DFT results

Task: estimate the r2SCAN on HSE06 geometries result for S on Si's site next to a vacancy of Si in diamond cubic Si in Fd-3m (charge -1, spin 1/2, about Cs symmetry, nucleus: Si with 4 Si at 2.37 to 2.43 Å, 2.43 Å from the atom with the most spin, mean of 2 alike) (remark: sensitive to the k-mesh; rough, as it's sensitive to the k-mesh; the isotropic part lacks core polarization).
Answer: isotropic part of the ²⁹Si hyperfine tensor -56.4 MHz and axial component b of the ²⁹Si hyperfine tensor (A∥ = a + 2b) -5.87 MHz